Computed values

Within PBEsol, Mg2Zn3Cd3O8 (space group Pm) is found to have a me* of 0.13 m_e.
theta-Al2O3 (space group C2/m) (+4.5% uniaxial strain along [010]) was studied in PBEsol, where its me* equals 0.35 m_e.